First-principles data

- CdAs₂O₆(101̄0) (P3̄1m)/PtS(101) (P4₂/mmc) heterointerface: r2SCAN+rVV10 with HSE06 band edges valence offset (film less substrate) -3.36 eV, conduction offset (film less substrate) -0.71 eV
- F-43m ZnS(110) on Ama2 Sr2SnS4(100): r2SCAN+rVV10 with HSE06 band edges valence offset (film less substrate) 0.55 eV, conduction offset (film less substrate) 0.37 eV
- ZrO₂(110) (Fm3̄m)/GeSe(100) (Pnma) heterointerface: r2SCAN+rVV10 with HSE06 band edges valence offset (film less substrate) -2.99 eV, conduction offset (film less substrate) 0.68 eV
- AlAs(110) (F4̄3m)/Ga₂AsP(112) (P4̄m2) [zincblende (110)] heterointerface, lattice match 2: HSE (remark: not checked against measurements) valence offset (film less substrate) -0.29 eV, conduction offset (film less substrate) -0.07 eV
- CdSnAs₂(100) (I4̄2d)/PdSe₂(001) (Pbca) heterointerface: r2SCAN+rVV10 with HSE06 band edges valence offset (film less substrate) -0.01 eV
- Cu₃TaSe₄(110) (P4̄3m)/Rb₂PtC₂(101̄0) (P3̄m1) heterointerface: r2SCAN+rVV10 with HSE06 band edges valence offset (film less substrate) -1.47 eV, conduction offset (film less substrate) -0.56 eV
- P42/mnm CoF2(100) on F-43m GaAs(110): r2SCAN+rVV10 with HSE06 band edges valence offset (film less substrate) -2.74 eV, conduction offset (film less substrate) 0.92 eV
- Fd-3m Ge(110) on Imma SiB3(110): r2SCAN+rVV10 with HSE06 band edges valence offset (film less substrate) 1.14 eV, conduction offset (film less substrate) -0.38 eV
- RbAu(110) (Pm3̄m)/HfO₂(101̄) (P2₁/c) heterointerface: r2SCAN+rVV10 with HSE06 band edges valence offset (film less substrate) 3.60 eV, conduction offset (film less substrate) -1.88 eV
- Cu₂MgSiSe₄(010) (Pmn2₁)/CuGaSe₂(101) (I4̄2d) heterointerface: r2SCAN+rVV10 with HSE06 band edges valence offset (film less substrate) -0.31 eV, conduction offset (film less substrate) 0.44 eV
- RuIn₃(001) (P4₂/mnm)/HfO₂(100) (Pca2₁) heterointerface: r2SCAN+rVV10 with HSE06 band edges valence offset (film less substrate) 4.50 eV, conduction offset (film less substrate) -0.98 eV
- LaAsTe(101) (Pnma)/C(111) (Fd3̄m) heterointerface: r2SCAN+rVV10 with HSE06 band edges valence offset (film less substrate) 1.23 eV, conduction offset (film less substrate) -3.62 eV
- BaZnO₂(011̄2) (P3₁21)/PbS(100) (Fm3̄m) heterointerface: r2SCAN+rVV10 with HSE06 band edges valence offset (film less substrate) -1.75 eV
- Ia-3 In2O3(110) on Cmcm CaPtO3(110): r2SCAN+rVV10 with HSE06 band edges valence offset (film less substrate) -1.39 eV, conduction offset (film less substrate) -1.90 eV
- Pnnm FeAs2(101) on Pm-3m CsAu(100): r2SCAN+rVV10 with HSE06 band edges valence offset (film less substrate) 0.69 eV, conduction offset (film less substrate) 0.94 eV
- DyNiSb(110) (F4̄3m)/ZrS₂(0001) (P3̄m1) heterointerface: r2SCAN+rVV10 with HSE06 band edges (remark: 4f levels left out) valence offset (film less substrate) 1.16 eV, conduction offset (film less substrate) -0.08 eV